Computed values

When Pb4SnSe2Te3 (Imm2, no. 44) is calculated with DFT-r2SCAN, the V/N is 32 Å³/atom.

We ran EAM (force field) on Co4Pt3Pd2Ni (P4/mmm, no. 123) (remark: without LO-TO splitting) and found that its maximum zone-center phonon frequency (no LO-TO splitting) is 252 1/cm.

We ran DFT-r2SCAN on Pd10ZnCuBi2 (I4/mmm, no. 139) and found that its formation energy per atom is -0.2 eV atom⁻¹.

We ran DFT-r2SCAN on a neutral Li interstitial in RbCrO3Cl (P21/c) (24-atom cell) and found that its calculated largest Eg near the Fermi energy is 2.356 eV and its calculated ε(lowest unoccupied) − ε(highest occupied) is 0.000 eV.

We ran SCAN+rVV10 on the Na2Li2SrP2(11-20) surface (R-3m, no. 166) (t_film = 6.6 Å) and found that its E_vac − E_VBM is 3.6 eV.

When the FeAs4(010) surface (C2/m, no. 12) (t_film = 11.2 Å) is calculated with DFT-HSE06, the E_vac − E_VBM is 5.2 eV.

We ran BEEF-vdW on an atomically thin sheet of In2Po5 and found that its E_vac − E_VBM is 4.8 eV.

We ran r2SCAN+SOC on Cd_Cu in B2 PdCu (site fraction 1/16) (remark: doubtful) and found that its N(E) within ~0.4 eV of EF is 0.725 states/eV per atom.

When the Ba4TeI4(110) surface (C2/m, no. 12) (t_film = 9.2 Å) is calculated with DFT-r2SCAN, the E_vac − E_VBM is 2.6 eV.

When Si_Al in MnAl2 (Fddd, no. 70) (dopant: Si, 6.25%) is calculated with DFT-PBEsol, the N(E) within ~0.4 eV of EF is 0.545 states/eV per atom, the spin polarisation in the vicinity of the Fermi level is -62.81 %, the M_tot per cell is 6.995 μ_B and the largest local spin magnetic moment μ_spin is 1.205 μ_B.

When CrRuFeGe (R3m, no. 160) is calculated with PBEsol+DMFT, the largest long-lived d-shell local moment in the paramagnetic state is 2.285 μ_B and the max. instantaneous d moment is 2.784 μ_B.

We ran DFT-r2SCAN on Cu_i^× in Cd2Zn5S6Te (R3m, no. 160) (42-atom cell, chemical potentials of the pure elements) and found that its formation enthalpy is 2.5 eV.